Simulation summary

## gaseous Hf(NH2)(NMe2)3, name: amidotris(dimethylamido)hafnium
ωB97M-V//ωB97X-D3(BJ) results
remark: the ion is at best metastable
Hf 5d weight in the excess-electron MO of the relaxed anion: 42 %
Hf 6s weight in the excess-electron MO of the relaxed anion: 24 %
N 2p weight in the excess-electron MO of the relaxed anion: 5 %
contribution from outside the free atoms' occupied shells to the extra electron's orbital in the optimised anion: 20 %
r_rms of the extra electron's orbital in the relaxed anion: 2.5 Å